DFT results

1. thiophene adsorbed on bare Co(0001), not dissociated, surface concentration 1.19E14 cm-2: r2SCAN+rVV10 (remark: at best metastable, as a reacted form is lower in r2SCAN+rVV10) net QTAIM charge of the adsorbate -0.51 e, Φ(with adsorbate) − Φ(without adsorbate) -1.20 eV, absolute value of the Hirshfeld magnetic moment on the adsorbate 0.31 μB
2. cyclo-C(CH2CH3)CCHCHCH_ads at the Ru(10-15) surface: rev-vdW-DF2 net atoms-in-molecules (AIM) charge of the adsorbate -0.71 e, ΔΦ_ads at an area of 1.35 nm² per adsorbate -0.59 eV, highest harmonic vibrational frequency of the adsorbate 3042 cm⁻¹
3. SiH3(NiPr2)(ads) on clean Pt(111), not dissociated, surface concentration 0.94E14 cm-2: r2SCAN+rVV10 (remark: at best metastable, as a reacted form is lower in r2SCAN+rVV10) net QTAIM charge of the adsorbate 0.12 e, Φ(with adsorbate) − Φ(without adsorbate) -0.58 eV
4. Al(OiPr)3 adsorbed on bare Cu(111), not dissociated, surface concentration 0.67E14 cm-2: r2SCAN+rVV10 net QTAIM charge of the adsorbate 0.01 e, Φ(with adsorbate) − Φ(without adsorbate) -0.71 eV
5. atomic Cl adsorbed on amorphous SiO2 with 2.1 OSiMe3 and 2.1 OH per nm², coverage of 0.69 nm⁻²: r2SCAN+rVV10 (remark: distant slab atoms move, so it may depend on the cell's size; one small patch, and a learned potential made the glass; the surface is metastable, as it has a lower form; at best metastable, as a reacted form is lower in r2SCAN+rVV10) net QTAIM charge of the adsorbate -0.27 e, vacuum-level change caused by the adsorbate -0.33 eV, absolute value of the Hirshfeld magnetic moment on the adsorbate 0.63 μB
6. Al(N(CH3)3) adsorbed on Ni(111): rev-vdW-DF2 net atoms-in-molecules (AIM) charge of the adsorbate 1.59 e, ΔΦ_ads at an area of 0.85 nm² per adsorbate -2.69 eV, highest harmonic vibrational frequency of the adsorbate 3036 cm⁻¹
7. NF3(ads) on β-Si3N4(0001), surface termination 6.0 OH/nm² + 6.0 NH/nm², not dissociated, surface concentration 0.67E14 cm-2: r2SCAN+rVV10 (remark: the surface is metastable, as it has a lower form) net QTAIM charge of the adsorbate -0.01 e, vacuum-level change caused by the adsorbate -0.02 eV
8. Ti(N(CH3)2)4 adsorbed on Si-terminated C54-TiSi2(111) precovered with 8.8 Cl per nm², simulation cell of 1.82 nm² in the surface plane: rev-vdW-DF2 (remark: the surface itself rearranges; an adsorbed state may be short-lived; only a state on top of the layer, and a chemisorbed one may have been missed; may include a further rebuilding of the surface) net atoms-in-molecules (AIM) charge of the adsorbate 0.35 e, change in surface work function after adsorption -0.85 eV, highest harmonic vibrational frequency of the adsorbate 3020 cm⁻¹
9. Zn(Me-amd) adsorbed on Rh(111), Me-amd: N,N'-dimethylacetamidinate: rev-vdW-DF2 net atoms-in-molecules (AIM) charge of the adsorbate 0.12 e, ΔΦ_ads at an area of 1.01 nm² per adsorbate -1.63 eV, highest harmonic vibrational frequency of the adsorbate 3079 cm⁻¹
10. CoCl adsorbate on the Co/Si-terminated CoSi(100) slab with a pre-existing Si adlayer of 15.4 atoms nm⁻², simulation cell of 1.17 nm² in the surface plane: rev-vdW-DF2 net atoms-in-molecules (AIM) charge of the adsorbate -1.05 e, change in surface work function after adsorption 0.30 eV, highest harmonic vibrational frequency of the adsorbate 305 cm⁻¹
11. SiH2 adsorbate on a Ni/Si-terminated NiSi(010) slab (bulk axes b < a < c): rev-vdW-DF2 net atoms-in-molecules (AIM) charge of the adsorbate -0.03 e, ΔΦ_ads at an area of 1.16 nm² per adsorbate -0.16 eV, highest harmonic vibrational frequency of the adsorbate 2101 cm⁻¹
12. Mo(EtCp)2 adsorbed on Mo(110): rev-vdW-DF2 net atoms-in-molecules (AIM) charge of the adsorbate -1.16 e, ΔΦ_ads at an area of 1.75 nm² per adsorbate -1.07 eV, highest harmonic vibrational frequency of the adsorbate 3137 cm⁻¹